HSE06 run on LiSrCaMg2AlN4 [P2/m, monoclinic] finished: calculated band gap = 3.38 eV
r2SCAN+rVV10 run on Ca2Y2O5 [P6_3mc, hexagonal] finished: calculated band gap = 4.29 eV
HSE06 run on SiPN [Pnma] finished: calculated band gap = 1.07 eV
PBE0 run on Tl11CuPa4F32 [C2, monoclinic] finished: calculated band gap = 4.10 eV
HSE06 run on PbSn3O8 [C2/c] finished: calculated band gap = 2.22 eV
HSE06 run on (H3O)UO2(HSeO3)(SeO4) [P2_1/c, monoclinic] finished: calculated band gap = 4.50 eV
HSE06 run on Sr2SbO2(PO4) [Cmc2_1, orthorhombic] finished: calculated band gap = 3.95 eV
r2SCANh run on ZnSi3C2N2 [Pmn2_1, orthorhombic] finished: calculated band gap = 2.76 eV
r2SCAN+rVV10 run on HfZr3TiTcSe12 [P1, triclinic] finished: calculated band gap = 0.34 eV
HSE06 run on Li3IrPd4Cd4In4 [P4/mmm, tetragonal] finished: calculated band gap = 0.00 eV
HSE06 run on TlMo(PO4)3 [R-3, rhombohedral] finished: calculated band gap = 2.95 eV
DD-r2SCANH with spin-orbit coupling run on Hf2Ta2O9 [Ima2, orthorhombic] finished: calculated band gap = 4.62 eV
r2SCAN run on ThTi2O6 [P-31m, trigonal] finished: calculated band gap = 3.62 eV
HSE06 run on 4H-ZnS [P6_3mc, hexagonal] finished: calculated band gap = 3.41 eV; vs experimental value: band gap 3.85 eV (4H)
HSE06 run on calcio-olivine (Ca2SiO4) finished: calculated band gap = 5.98 eV
HSE06 run on Ba3IrO6 [P2_1/c, monoclinic] finished: calculated band gap = 1.97 eV
r2SCAN run on YBiAl2O6 [Pmn2_1, orthorhombic] finished: calculated band gap = 3.52 eV
HSEsol run on Ba2PbWO6 [C2/m, monoclinic] finished: calculated band gap = 2.80 eV
HSE06 run on MnVW4Se12 [Amm2] finished: calculated band gap = 0.00 eV
HSE06 run on LiGeS2 [P-1, triclinic] finished: calculated band gap = 3.02 eV
r2SCAN run on Zr4Al4C7 [P-3m1, trigonal] finished: calculated band gap = 0.00 eV
r2SCANh run on MoZn4In7Sn4P15Cl [P1] finished: calculated band gap = 1.27 eV
HSE06 run on La2BiInN2 [P63mc] finished: calculated band gap = 0.15 eV
HSEsol run on PbCu16Be7Ge8Te32 [P1, triclinic] finished: calculated band gap = 0.81 eV
HSE06 run on RhPdCu2ZnAl3 [P4mm, tetragonal] finished: calculated band gap = 0.00 eV
HSE06 run on BaSiSe3 [Pnma, orthorhombic] finished: calculated band gap = 2.72 eV
HSEsol run on Cs16Ag7Bi8InBr48 [Fm-3m, cubic] finished: calculated band gap = 1.16 eV
HSE06 run on Sb4SiTe7 [P-3m1, trigonal] finished: calculated band gap = 0.49 eV
r2SCANh run on Mg11PdW12O48 [P2, monoclinic] finished: calculated band gap = 2.62 eV
HSE06 with spin-orbit coupling run on Be2GeSiAs4 [C2, monoclinic] finished: calculated band gap = 1.42 eV
r2SCAN+rVV10 run on Na9Ti3AlAs8 [P1, triclinic] finished: calculated band gap = 0.54 eV
HSE06 run on Na2HgGeO4 [Pc, monoclinic] finished: calculated band gap = 2.88 eV